Simulation summary

formula, symmetry, case, method, surface energy [J/m2]
NbPd2, Immm, "(010) surface, 5.9 Å film", PET-OMAD-S (machine-learned potential), 2.45